Simulation summary

ωB97M-V/SMD//B3LYP-D4 run on third intermediate in the aqueous cleavage of the Si-O bond of Si(OH)2F-OH by water, 3 further explicit waters, in pure water, associative path; at this point: adduct finished: Wiberg bond index of the Si–O bond to the leaving group = 0.40, central Si atomic charge (IAO) = 1.93 e, IAO charge on the leaving O = -0.72 e
HSE06 + transition-state theory with r2SCAN prefactors run on H at an O vacancy site in amorphous In Ta oxide with In and Ta in the atomic ratio 5:1, avg. over sites (remark: a learned potential made the glass; not checked against measurements; in r2SCAN it would probably ionise first at some sites) finished: order of magnitude (log10) of the per-second rate of the lowest-barrier H hop among the metals at 100 °C, charge state +1 = -2.7, order of magnitude (log10) of the per-second rate of the lowest-barrier H hop among the metals at 250 °C, charge state +1 = 1.8, order of magnitude (log10) of the per-second rate of the lowest-barrier H hop among the metals at 400 °C, charge state +1 = 4.4
ωB97M-V without VV10//ωB97X-D3(BJ) run on gaseous Hf(OMe)4(thf), name: tetramethoxo(tetrahydrofuran)hafnium (remark: not checked against measurements) finished: isotropic static electronic polarizability = 23.7 Å^3
LDA on r2SCAN+rVV10 geometries run on ferroelectric Pca2_1 Hf0.5Zr0.5O2(001) film sandwiched between W(110) electrodes under short-circuit conditions, 8 cation monolayers, ordered alloy, bcc W adapted to the film's in-plane lattice, sharp single-domain model, polarization taken relative to cubic fluorite, top interface with all outermost cations substituted by V and 1/2 additional O per outermost cation, polarization pointing from the top interface toward the bottom (remark: not checked against measurements; sensitive to spin) finished: ΔΦBn (top interface, vs. stoichiometric interface) = 0.48 eV
harmonic transition-state theory on r2SCAN+rVV10//rev-vdW-DF2 run on the reaction MoO2(acac)2* → MoO(acac)2* + O* on Mo(321) precovered with 1.2 acac per nm², 1.67 nm² cell, acac: acetylacetonate (remark: the same calculation in rev-vdW-DF2 missed its lab check on clean surfaces' barriers; the saddle has no imaginary mode on a rigid slab; may be too fast, as any rise to the separated fragments isn't counted) finished: 200 °C forward rate constant, log10(k/s⁻¹) = 4.2, 300 °C forward rate constant, log10(k/s⁻¹) = 5.6, 400 °C forward rate constant, log10(k/s⁻¹) = 6.6, log₁₀ of the reaction probability per gas-surface collision at 300 °C, without blocking by the layer = 0.0
r2SCAN+rVV10 run on (10-10) surface of wurtzite (P63mc) ZnO, water chemical potential of -1.0 eV referenced to the isolated H2O molecule at 0 K, most stable termination found (remark: this method missed its lab check) finished: Es = 0.81 J m⁻²
PBEsol ΔSCF on r2SCAN+rVV10 geometries run on pristine RuAl(110), C atom (bonded to H, 2 C and Pt, and to Al of the surface) of intact adsorbed Pt(MeCp)Me3, coverage = 1.00/nm2 (remark: its lab check passed, but had no case like this; partly dissociated, with a bond stretched by over 18%; at best metastable, as a reacted form is lower) finished: EB(C 1s) (EF = 0, calibrated to one experimental line) = 283.86 eV
LAK ΔSCF on r2SCAN geometries run on amorphous Ga-Zn-O with Ga:Zn = 1:1, metal with a share of the trapped electrons at interstitial H (charge -1; with two electrons trapped on metals) (remark: not checked against measurements; a learned potential made the glass; without the cell's charged background, about 0.2 eV higher per unit of positive charge; some sites may ionize in a larger cell; most sites include a lasting rearrangement of the glass) finished: mean Ga 2p core-level binding-energy shift over 38 Ga sites (relative to the Ga mean in the defect-free film) = -0.53 eV, ΔEB(Ga 2p) relative to the Ga average in the defect-free film (minimum of 38 Ga sites) = -1.10 eV, highest Ga 2p core-level shift among 38 Ga sites, relative to the mean Ga 2p binding energy of the defect-free film = 0.11 eV, mean Zn 2p core-level binding-energy shift over 27 Zn sites (relative to the Zn mean in the defect-free film) = -0.14 eV, ΔEB(Zn 2p) relative to the Zn average in the defect-free film (minimum of 27 Zn sites) = -0.80 eV, highest Zn 2p core-level shift among 27 Zn sites, relative to the mean Zn 2p binding energy of the defect-free film = 0.68 eV
RPBE//r2SCAN+rVV10 run on clean (110) surface of InP, reaction InCH3(g) → InCH3* (adsorption of a growth species), 1.47 nm² simulation cell (remark: not checked against measurements) finished: reaction energy for adsorption (negative if exothermic) = -1.14 eV
HSE06 run on wurtzite gallium nitride (P6_3mc), (Li_Ga + S_N) complex, total spin moment of 1 μB in the 0 charge state and 0 μB in the -1 charge state (remark: from an extrapolated curve; such values missed their lab check) finished: reorganisation energy λ for q = 0, starting at the q = -1 equilibrium geometry = 0.58 eV, S (q = 0, from the q = -1 geometry) = 14
HSE06//r2SCAN+rVV10 run on single Al adatom on bare rutile TiO2(110) (remark: the same calculation in r2SCAN+rVV10 missed its lab check on barriers; the adatom is metastable, as it's lower once it enters or rearranges the surface; the program warned about an electronic state; may depend on the cell and k-mesh; depends on the slab's thickness) finished: adatom migration barrier for hopping in the most favorable direction = 0.233 eV, Ea for hopping along the second-fastest diffusion direction = 1.477 eV
r2SCAN with semicore states run on amorphous In-Zn oxide (In:Zn = 1:2), Zn atom (bonded to 5 O at 1.99 to 2.21 Å), defect-free, quenched sample 7 (remark: such values missed their lab check; a learned potential made the glass) finished: zinc-67 quadrupolar coupling C_Q = 11.4 MHz
r2SCAN-D4/SMD//B3LYP-D4 run on oxidation of the Si–Ge bond in SiH(GeH3)(OH)-GeH3 (a cluster model of SiGe) by aqueous H2O2 in the presence of HF, stepwise oxidation by 1 molar preassociated etchant with 3 added explicit waters (remark: this method missed its lab check) finished: Gibbs free energy of association of the separated reactants into the reactant complex at 25 °C = 10.5 kJ/mol, Gibbs activation energy ΔG‡ of TS1 measured from the separate reactants (5 H transfers with formation of the Si-O bond, 25 °C) = 57.8 kJ/mol, ΔG of the adduct intermediate with respect to the separate reactants at 25 °C = 47.5 kJ/mol, TS2 Gibbs energy relative to the reactant asymptote, Ge-O forming, Si-Ge breaking, O-O breaking, 3 H transfers, 25 °C = 48.4 kJ/mol, relative Gibbs energy of the post-reaction complex (25 °C, separated reactants as zero) = -442.4 kJ/mol
r2SCAN+rVV10 + harmonic transition-state theory on rescaled r2SCAN geometries and vibrations run on TaB2 (P6/mmm), Cl migration by the interstitial mechanism, in the slowest direction, nearly isotropic (remark: not checked against measurements; the real crystal is probably full of vacancies, unlike this ideal one; the small cell strains the interstitial, raising its energy; the small cell strains the saddle, raising its energy; most of the impurity would be trapped at vacancies, so a measured diffusivity would be lower) finished: base-10 logarithm of the diffusivity D (m²/s) at 100 °C = -20.6, base-10 logarithm of the diffusivity D (m²/s) at 400 °C = -14.1, base-10 logarithm of the diffusivity D (m²/s) at 800 °C = -11.2, effective activation energy of diffusivity, −kB d(ln D)/d(1/T), at 400 °C = 1.06 eV, base-10 logarithm of the Arrhenius prefactor for diffusion in m²/s at 400 °C = -6.2
RPBE//r2SCAN+rVV10 run on amorphous Si2N2O whose surface holds 1.7 NH2, 3.4 OH and 3.4 NH per nm², following adsorption of 3.4 HCl per nm², in-plane supercell area: 1.18 nm2 (remark: a rebuilt layer, which a real surface needn't reach; one patch of a glass that a learned potential made; the starting surface has a lower form) finished: ΔE_vac vs. the unmodified surface (referenced to the potential deep in the slab) = 0.82 eV
PBEsol on r2SCAN geometries run on initially adsorbate-free Cu(111) slab with O added at an areal density of 9.1 nm⁻², recoil ejection of Cu from the surface, surface-normal outward recoil, Cu with 6 Cu-Cu / 2 Cu-O bonds to the surface, 0.75 Å below the topmost atom, lateral cell 0.66 nm², 0 K (remark: the same calculation in r2SCAN missed its lab check on differences between elements' cohesive energies) finished: frozen-geometry removal energy E_rem of neutral Cu = 5.63 eV
r2SCAN run on amorphous In-Ga-O with In:Ga = 2:1, O atom (bonded to 4 In; 3.92 Å from the defect) at interstitial H (charge +1; as a hydroxyl; nearest metals In at 2.5 Å, In at 2.6 Å, In at 2.8 Å, Ga at 2.8 Å and In at 3.1 Å) (remark: not checked against measurements; a learned potential made the glass; without the cell's charged background, about 0.2 eV higher per unit of positive charge; with the core hole its sign may differ) finished: ΔEB(O 1s, initial state) with respect to the pristine-film O average = 0.29 eV, initial-state contribution to the O 1s binding energy shift, referenced to the same atom with no defect present = 0.19 eV
r2SCAN+rVV10 run on α-SiO2 (cristobalite) (101) functionalized with 4.9 NH2 groups per nm², etch step (*O)2Si(OH)2 + H2O(g) → (*O)Si(OH)3 + *OH (H2O breaking the Si-O back bond, with a neighbouring group of the surface as the proton's relay; once the site has reacted with 1 H2O), lateral cell size: 1.63 nm² (remark: the surface is metastable, as it has a lower form; charges from the smooth valence density) finished: overall Bader (AIM) charge on the atoms of gas-phase origin with the products adsorbed on the surface = -0.35 e
RPBE ΔSCF on r2SCAN+rVV10 geometries run on clean (001)-oriented C54 TiSi2 surface, surface Ti atom (bonded to 8 Si, and to Cl of the adsorbate; 0.1 Å above the adsorbate-free surface's top heavy atom; one of 2 alike) beside reacted SOCl2 (split into S (on Si and Ti), O (on Si and Ti) and 2 × Cl (on Ti)), coverage = 0.64/nm2 (remark: its lab check passed, but had no case like this; the thin slab distorts; the surface is metastable, as it has a lower form; other products may be lower) finished: Ti 2p3/2 BE shift from the substrate signal = 0.80 eV
G0W0@ωB97X-D3(BJ)//ωB97X-D3(BJ) run on gaseous WO2(NMe2), name: (dimethylamido)dioxotungsten (remark: not checked against measurements) finished: binding energy of occupied level 7 counted down from the HOMO, degenerate levels counted once = 13.0 eV, binding energy of occupied level 8 counted down from the HOMO, degenerate levels counted once = 13.2 eV, binding energy of occupied level 9 counted down from the HOMO, degenerate levels counted once = 14.0 eV, binding energy of occupied level 10 counted down from the HOMO, degenerate levels counted once = 14.3 eV, binding energy of occupied level 11 counted down from the HOMO, degenerate levels counted once = 15.0 eV, binding energy of occupied level 12 counted down from the HOMO, degenerate levels counted once = 16.4 eV
RPBE//rev-vdW-DF2 run on cyclo-CH2CH2CH2CH2CH2CH2_ads at the Pt(111) surface (remark: the same calculation in rev-vdW-DF2 missed its lab check) finished: adsorption energy, with more negative values meaning stronger binding = 0.33 eV, energy of formation from CH4(g) and H2(g) = 5.05 eV
optB88-vdW//rev-vdW-DF2 run on reaction Ni(EtCp)* → Ni* + (EtCp)* on Ni/Si-terminated NiSi(010) (axes b < a < c) (remark: this method puts whole depositions too far uphill) finished: reaction energy relative to isolated adsorbed species, without coadsorbate interactions = -0.29 eV
LAK on r2SCAN geometries run on amorphous Ga-Zn-O with Ga:Zn = 1:2, O atom (bonded to 3 Zn; 3.88 Å from the defect) at interstitial H (charge -1; as a hydroxyl; nearest metals Ga at 2.5 Å, Zn at 2.6 Å, Zn at 2.7 Å, Zn at 2.8 Å and Ga at 2.8 Å) (remark: such values missed their lab check; a learned potential made the glass; metals trap two of the electrons, and in HSE06 such forms are almost never as stable as charge +1) finished: ¹⁷O quadrupolar coupling constant C_Q = 3.58 MHz
DD-PBE0 on HSE06 geometries run on diamond cubic silicon (Fd-3m), (Pt_Si + Na_i) complex, charge 0, spin 1/2, about C1 symmetry, nucleus: Si with 4 Si at 2.35 to 2.36 Å, 5.93 Å from the atom with the most spin (remark: the ground state is unsure; the isotropic part lacks core polarization) finished: ²⁹Si a_iso = -21.2 MHz, anisotropic ²⁹Si hyperfine constant b (A∥ = a + 2b) = -3.70 MHz